With r²SCAN, we obtain for La6InSi2 (No. 71) a plasma energy ħω_p of 1.41 eV, a root mean square (RMS) electron velocity on the Fermi surface of 1.81 ×10⁵ m/s, a λ × ρ0 of 48.2 ×10⁻¹⁶ Ω m², a lowest Drude plasma frequency of 1.17 eV, an ωp,max of 1.59 eV and a product of resistivity and electron mean free path along the most favourable axis of 39.7 ×10⁻¹⁶ Ω m².
Calculations on Y3Rh2Al9 (No. 71) with r²SCAN yield a plasma energy ħω_p of 2.90 eV, a root mean square (RMS) electron velocity on the Fermi surface of 4.48 ×10⁵ m/s, a λ × ρ0 of 29.6 ×10⁻¹⁶ Ω m², a lowest Drude plasma frequency of 2.54 eV, an ωp,max of 3.32 eV and a product of resistivity and electron mean free path along the most favourable axis of 25.5 ×10⁻¹⁶ Ω m².
Calculations on Y6SnAs2S3 (No. 12) with r²SCAN yield a plasma energy ħω_p of 3.81 eV, a root mean square (RMS) electron velocity on the Fermi surface of 6.56 ×10⁵ m/s, a λ × ρ0 of 23.6 ×10⁻¹⁶ Ω m², a lowest Drude plasma frequency of 3.74 eV, an ωp,max of 3.93 eV and a product of resistivity and electron mean free path along the most favourable axis of 22.6 ×10⁻¹⁶ Ω m².
Calculations on V5MoRu4 (No. 123) with r²SCAN yield a plasma energy ħω_p of 4.81 eV, a root mean square (RMS) electron velocity on the Fermi surface of 3.69 ×10⁵ m/s, a λ × ρ0 of 8.60 ×10⁻¹⁶ Ω m², a lowest Drude plasma frequency of 4.07 eV, an ωp,max of 5.14 eV and a product of resistivity and electron mean free path along the most favourable axis of 7.54 ×10⁻¹⁶ Ω m².
With r²SCAN, we obtain for LaAu10Al2 (Fmmm) a plasma energy ħω_p of 4.52 eV, a root mean square (RMS) electron velocity on the Fermi surface of 6.41 ×10⁵ m/s, a λ × ρ0 of 16.9 ×10⁻¹⁶ Ω m², a lowest Drude plasma frequency of 3.85 eV, an ωp,max of 4.84 eV and a product of resistivity and electron mean free path along the most favourable axis of 15.3 ×10⁻¹⁶ Ω m².
With r2SCAN+rVV10, we obtain for Ca3Zn2Sb4 (No. 12) a plasma energy ħω_p of 1.74 eV, a root mean square (RMS) electron velocity on the Fermi surface of 4.35 ×10⁵ m/s, a λ × ρ0 of 75.6 ×10⁻¹⁶ Ω m², a lowest Drude plasma frequency of 0.85 eV, an ωp,max of 2.18 eV and a product of resistivity and electron mean free path along the most favourable axis of 51.5 ×10⁻¹⁶ Ω m².
Calculations on Sr3ScZn4 (No. 123) with r²SCAN yield a plasma energy ħω_p of 3.65 eV, a root mean square (RMS) electron velocity on the Fermi surface of 4.52 ×10⁵ m/s, a λ × ρ0 of 18.4 ×10⁻¹⁶ Ω m², a lowest Drude plasma frequency of 1.68 eV, an ωp,max of 4.31 eV and a product of resistivity and electron mean free path along the most favourable axis of 13.5 ×10⁻¹⁶ Ω m².
Calculations on CrRh3 (No. 221) with r²SCAN yield a plasma energy ħω_p of 6.54 eV, a root mean square (RMS) electron velocity on the Fermi surface of 4.79 ×10⁵ m/s and a λ × ρ0 of 6.10 ×10⁻¹⁶ Ω m².